Calculated properties

Compound, Functional, Separation work [J m⁻²], Shortest nearest-neighbour distance across the interface [Å], Interface dipole potential [eV]
"film of GST124 (0001) (R3̄m) on KInTe₂ (110) (I4/mcm), fit 2", r²SCAN+rVV10, 0.227, 3.54, 0.647
film of cadmium telluride (110) (F4̄3m) on sodium sulfide (110) (Fm3̄m), r²SCAN+rVV10, 0.803, 2.60, 1.67